First-principles data

a collision-limit estimate on r²SCAN-D4//PBE0-D3(BJ) run on gas-phase reaction IrI3 → IrI2 + I (remark: not checked against measurements; a ground state's spin is unsure; spin-orbit coupling is treated only roughly) finished: upper limit of log10 k∞ (k∞ in s⁻¹) at 200 °C = -4.8, upper limit of log10 k∞ (k∞ in s⁻¹) at 300 °C = -1.3, upper limit of log10 k∞ (k∞ in s⁻¹) at 400 °C = 1.1